Relaxed structures from a DFT study of Mg on Ga's site next to a vacancy of P in GaP (F-43m)

They can include metastable forms, forms that only their symmetry keeps from distorting, and reference structures, such as a clean host or a free molecule. Many lattices were held, and may come from another functional. Learned potentials proposed many of the starting structures, and made any amorphous part.

A supercell with the defect (107 Ga, 1 Mg and 107 P atoms, charge +2), relaxed in r2SCAN:
215
Lattice="0 0 16.3558 0 16.3559 0 -16.3559 0 0" pbc="T T T"
Ga -10.894 0.001 -0.001
Ga -8.18 2.725 -0.001
Ga -2.71 2.773 0.016
Ga -5.451 5.454 -0.001
Ga -2.727 8.168 -0.001
Ga -5.499 16.34 0.016
P -4.106 1.38 1.337
P -14.94 12.215 1.252
P -14.953 1.392 1.404
P -9.54 1.369 1.362
P -12.251 4.105 1.373
P -6.822 4.096 1.355
P -1.361 4.123 1.365
P -14.987 6.819 1.363
P -9.536 6.81 1.363
P -4.095 6.814 1.362
P -12.25 9.524 1.357
P -6.831 9.525 1.372
P -1.364 9.525 1.361
P -4.118 12.227 1.404
P -9.545 12.261 1.363
P -12.251 14.994 1.362
P -6.849 14.991 1.365
Ga -8.199 0.009 2.738
Ga -10.883 2.744 2.731
Ga -5.487 2.761 2.747
Ga -0.008 2.776 2.717
Ga -13.627 5.462 2.729
Ga -8.181 5.455 2.731
Ga -2.735 5.473 2.738
Ga -16.349 8.176 2.733
Ga -10.897 8.171 2.727
Ga -5.47 8.157 2.731
Ga -13.62 10.894 2.695
Ga -8.188 10.901 2.729
Ga -10.902 13.623 2.733
Ga -5.502 13.638 2.718
Ga -13.562 0.007 2.758
Ga -2.733 10.836 2.758
Mg -16.181 13.455 2.901
Ga -3.022 0.296 3.049
P -12.233 1.394 4.098
P -6.824 1.366 4.094
P -1.322 1.392 4.129
P -14.987 4.092 4.095
P -9.535 4.101 4.096
P -4.092 4.098 4.094
P -12.269 6.821 4.092
P -6.827 6.809 4.096
P -1.362 6.819 4.094
P -9.547 9.543 4.092
P -4.12 9.507 4.098
P -15 9.558 4.081
P -1.474 12.214 4.141
P -12.284 12.274 4.082
P -6.818 12.261 4.095
P -9.545 14.992 4.095
P -4.118 14.952 4.128
P -14.94 15.104 4.142
Ga -13.636 8.191 5.446
Ga -10.917 10.91 5.446
Ga -16.324 0.007 5.52
Ga -10.898 0.004 5.463
Ga -5.492 0.016 5.493
Ga -13.622 2.73 5.46
Ga -8.185 2.737 5.463
Ga -2.742 2.766 5.493
Ga -16.353 5.462 5.455
Ga -10.906 5.46 5.456
Ga -5.463 5.459 5.463
Ga -8.186 8.181 5.456
Ga -2.73 8.172 5.463
Ga -5.456 10.895 5.46
Ga -0.031 10.893 5.462
Ga -8.188 13.627 5.455
Ga -2.733 13.598 5.52
Ga -13.62 13.66 5.462
P -14.984 1.394 6.849
P -9.538 1.368 6.822
P -4.091 1.365 6.825
P -12.264 4.095 6.817
P -6.817 4.091 6.821
P -1.353 4.105 6.831
P -14.99 6.821 6.813
P -9.543 6.818 6.817
P -4.094 6.812 6.822
P -12.271 9.545 6.811
P -6.821 9.538 6.818
P -1.369 9.524 6.832
P -15 12.274 6.797
P -9.547 12.264 6.813
P -4.12 12.258 6.849
P -12.249 14.998 6.832
P -6.831 14.983 6.831
P -1.364 14.994 6.831
Ga -13.618 0.004 8.184
Ga -8.183 0.007 8.188
Ga -2.727 0.001 8.187
Ga -16.351 2.744 8.199
Ga -10.902 2.733 8.18
Ga -5.459 2.733 8.187
Ga -13.626 5.46 8.175
Ga -8.182 5.456 8.18
Ga -2.733 5.458 8.188
Ga -10.907 8.181 8.174
Ga -5.459 8.176 8.18
Ga 0.002 8.171 8.185
Ga -13.636 10.91 8.164
Ga -8.186 10.9 8.175
Ga -2.73 10.892 8.184
Ga -16.348 13.622 8.18
Ga -10.897 13.628 8.185
Ga -5.47 13.625 8.199
P -12.26 1.368 9.544
P -6.813 1.364 9.546
P -1.364 1.369 9.541
P -14.986 4.102 9.547
P -9.539 4.091 9.543
P -4.09 4.088 9.546
P -12.264 6.818 9.538
P -6.817 6.813 9.543
P -1.363 6.81 9.546
P -14.99 9.543 9.535
P -9.544 9.538 9.538
P -4.094 9.534 9.544
P -12.269 12.264 9.535
P -6.828 12.26 9.547
P -1.362 12.261 9.536
P -14.987 14.992 9.536
P -9.536 14.993 9.546
P -4.095 14.994 9.541
Ga -16.344 0.008 10.883
Ga -10.894 0.007 10.898
Ga -5.451 0.001 10.902
Ga -13.619 2.737 10.897
Ga -8.178 2.729 10.904
Ga -2.727 2.725 10.902
Ga -16.35 5.455 10.901
Ga -10.901 5.456 10.9
Ga -5.455 5.452 10.904
Ga -13.626 8.181 10.896
Ga -8.182 8.175 10.9
Ga -2.733 8.168 10.898
Ga -16.353 10.901 10.894
Ga -10.907 10.9 10.896
Ga -5.463 10.893 10.897
Ga -13.627 13.627 10.894
Ga -8.181 13.624 10.901
Ga -2.734 13.618 10.883
P -1.361 14.991 12.233
P -14.987 1.366 12.257
P -9.535 1.365 12.268
P -4.088 1.362 12.271
P -12.261 4.091 12.265
P -6.812 4.086 12.269
P -1.371 4.096 12.259
P -14.986 6.809 12.254
P -9.539 6.813 12.265
P -4.09 6.809 12.268
P -12.264 9.538 12.26
P -6.817 9.535 12.265
P -1.353 9.525 12.251
P -14.987 12.261 12.263
P -9.535 12.26 12.254
P -4.092 12.261 12.257
P -12.251 14.983 12.251
P -6.822 15.001 12.259
Ga -13.588 0.016 13.589
Ga -8.18 0.001 13.63
Ga -10.895 2.733 13.623
Ga -5.452 2.726 13.63
Ga -16.335 2.761 13.595
Ga -13.619 5.459 13.619
Ga -8.178 5.452 13.626
Ga -2.727 5.454 13.63
Ga -16.351 8.157 13.612
Ga -10.902 8.176 13.623
Ga -5.459 8.169 13.623
Ga -13.621 10.896 13.625
Ga -8.185 10.893 13.619
Ga -2.742 10.863 13.59
Ga -10.883 13.625 13.612
Ga -5.487 13.609 13.595
Ga -0.008 13.638 13.579
Ga -2.71 16.34 13.583
P -12.257 1.365 14.99
P -6.811 1.362 14.993
P -1.388 1.38 14.976
P -14.987 4.098 14.99
P -9.535 4.088 14.991
P -4.088 4.085 14.993
P -12.26 6.812 14.988
P -6.814 6.809 14.991
P -1.364 6.814 14.986
P -14.984 9.507 14.962
P -9.538 9.534 14.988
P -4.091 9.531 14.99
P -1.322 12.227 14.964
P -12.233 12.258 14.962
P -6.824 12.261 14.99
P -14.953 14.952 14.964
P -9.54 14.994 14.986
P -4.106 15.018 14.975
Ga -16.032 0.296 16.059
Ga -3.022 13.306 16.059
Ga -13.588 2.766 16.34
Ga -16.344 5.473 16.347
Ga -10.894 5.457 16.348
Ga -8.184 8.168 16.348
Ga -16.324 10.836 16.348
Ga -5.492 10.863 16.34
Ga -13.562 13.598 16.348
Ga -8.199 13.618 16.347
Ga -13.618 8.172 16.352
Ga -10.898 10.892 16.352
